DFT results

Gd2MoO6 [I41/acd], absolute temperature 300 K by r²SCAN → median phonon MFP for thermal transport 3.2 nm, median group velocity of heat-carrying phonons 2.4 km s⁻¹, τ_median of heat-conducting phonons 2.0 ps
BaGe2As2 [P42mc], absolute temperature 300 K by r2SCAN+rVV10 → median phonon MFP for thermal transport 59 nm, median group velocity of heat-carrying phonons 2.2 km s⁻¹, τ_median of heat-conducting phonons 24 ps